Pt-Zn compound PtZn₇ [Fm-3m, No. 225]
functional: HSE06
remark: doubtful: it includes the strain energy of another functional's geometry
energy of formation: -0.19 eV per atom

WV₂O₆ (tungsten vanadium oxide) [C2, No. 5], spins ferromagnetic
functional: r2SCAN
remark: doubtful: it includes the strain energy of another functional's geometry
energy of formation: -2.26 eV per atom